First-principles data

Mo3 Si4 Ti2 (#14), In atom occupying a Si lattice site (next to 4 Mo, 1 Si and 4 Ti), on 1 of 16 sublattice sites by r2SCAN → a-axis length 6.631 Å, b-axis length 6.657 Å, lattice constant c 6.458 Å, mean distance between the dopant and its 9 nearest neighbours 2.770 Å, change in average atomic volume 1.867 %
NaLa2TaO6 (R3), neutral La vacancy (site 1 of 2), 30-atom cell by r²SCAN+SOC (remark: doubtful: the cell, or its vacuum, may be too small for this result) → maximum spin magnetic moment on a single atom 0.868 μ_B
CaPtH4 (Immm), (100) surface, 9.6 Å film by PBEsol → specific surface energy 0.64 J/m²
Ag1 Al4 Co2 Ir1 (#166), (112̄0)-oriented surface, 10.4 Å thick by BEEF-vdW → E_vac − EF 4.99 eV
Ca1 O4 Pu1 (#166), (112̄0)-oriented surface, 3.8 Å thick by PBEsol+U+SOC → ionization energy 4.86 eV
orthorhombic silver indium selenide, (100)-oriented surface, 7.3 Å thick by r²SCAN+rVV10 → ionization energy 6.00 eV
Rb2KTaNb2O9 (P3m1) by r2SCAN → volume 13.3 Å3/atom
Mo1 S1 Se3 W1 (#11), isolated sheet, 1 monolayer by r²SCAN+D3(BJ)-ATM → cleavage energy Ecl 0.32 J/m²
Ga1 O1 Sc3 (#194), (101̄0)-oriented surface, 5.3 Å thick by HSE06 → E_vac − EF 3.95 eV
B1 C1 Cu1 Y1 (#129), (100)-oriented surface, 8.9 Å thick by LDA (remark: doubtful: it includes the strain energy of another functional's geometry) → specific surface energy 2.23 J/m²
C2 Hf4 N3 Zr1 (#107), (110)-oriented surface, 4.6 Å thick by HSE06 → calculated band gap Eg 0.00 eV
Ag3 Cu1 (#123) by MS1 (remark: doubtful: it includes the strain energy of another functional's geometry) → formation energy 0.06 eV/atom
C2 V3 (#167), neutral H interstitial, supercell of 40 atoms by mBEEF → density of states within about 0.4 eV of the Fermi energy 0.538 states/eV per atom
Co3 Ta1 Ti2 (#123), Hf atom occupying a Ti lattice site, on 1 of 8 sublattice sites by HSE06 (remark: doubtful: it includes the strain energy of another functional's geometry) → substitutional energy -8.14 eV
Li2HgHF6 (C2/m) by PBEsol → Debye temperature from elastic constants 318.9 K
Ga1 In1 N5 Sc3 (#160), Sn atom occupying an In lattice site, on 1 of 4 sublattice sites by r²SCAN+D3(BJ)-ATM+SOC (remark: doubtful: it includes the strain energy of another functional's geometry) → substitutional energy 0.57 eV
Mn1 Ni4 Pt4 (#139) by PBEsol → formation energy -0.11 eV/atom
CrHfCN (P3m1) by r²SCAN+rVV10 → density of states within about 0.4 eV of the Fermi energy 0.217 states/eV per atom, spin polarization near the Fermi level 51.23 %, maximum spin magnetic moment on a single atom 2.573 μ_B
Pb4 S3 Se2 Sn1 (#8), Cl atom occupying a Se lattice site (next to 6 Pb), on 1 of 6 sublattice sites by PET-MAD-S 1.6 (machine-learned potential) → substitutional energy -0.52 eV
antifluorite lithium oxide, Cd atom occupying a Li lattice site, on 1 of 32 sublattice sites by r²SCAN+D4 → total spin magnetic moment of the cell 1 μ_B, maximum spin magnetic moment on a single atom 0.126 μ_B
Hg1 S2 Te1 Zn2 (#156), neutral antisite S on the Hg sublattice, supercell of 24 atoms by r2SCAN (remark: doubtful: the moment doesn't fit the electron count, so bands are partly filled on this k-mesh) → total spin magnetic moment of the cell 0.747 μ_B, maximum spin magnetic moment on a single atom 0.220 μ_B
Ge1 Ir2 La1 Si1 (#107), (100)-oriented surface, 4.1 Å thick by r2SCAN → mean nearest-neighbor separation 2.440 Å, vertical distance between the film's topmost and bottommost nuclei 3.310 Å, min. internuclear distance 2.311 Å
stannite Cu₂ZnGeTe₄, Pd atom occupying a Cu lattice site, on 1 of 10 sublattice sites by MACE-MPA-0 (machine-learned potential) → substitutional energy 0.00 eV
ordered PbS₀.₂₅Se₀.₇₅ (#25), neutral Cu interstitial, 32-atom host supercell, chemical potentials taken from the elemental phases by rVV10 → formation energy E_f 1.15 eV